Calculated properties

- GeTe (R3m, No. 160), polar rhombohedral, shear system (01-1-1)[10-11], other five stress components relaxed: GGA-PBEsol (remark: not checked against measurements; the functionals may not fail in the same way; the crystal gives way abruptly) engineering shear strain γm corresponding to the stress maximum 1.4 %
- Al3Sc intermetallic (Pm-3m, No. 221), L1₂ structure, shear on (001) along [100], all other stresses relaxed: r2SCAN meta-GGA (remark: not checked against measurements; in r2SCAN an instability sets in before the peak; the crystal gives way abruptly) engineering shear strain γm corresponding to the stress maximum 29.8 %
- indium oxide (In2O3) (Ia-3, No. 206), bixbyite structure, shear on (011) along [11-1], other stress components relaxed: RPBE (remark: not checked against measurements; earlier instabilities weren't tested) engineering shear strain γm corresponding to the stress maximum 22.8 %